compound & symmetry & system & theory & remark & result \\
\hline
C15 TaV₂ & - & uniaxially strained by -3% along [110] & r2SCAN & without LO-TO splitting & highest optical phonon frequency at Γ 364 cm^-1 \\
hafnium monoboride (HfB) & Cmcm, orthorhombic & in the NbB lattice & r2SCAN & - & mean distance to the closest neighbouring atom 2.144 Å; mean bond length between the Hf site and its 7 nearest neighbours 2.439 Å \\